Mg2SiGeSb4 [I-4] by AM05 -> mean atomic volume 30.8 Å^3/atom
Nb6PtAu [Pm-3] by LDA -> mean atomic volume 16.7 Å^3/atom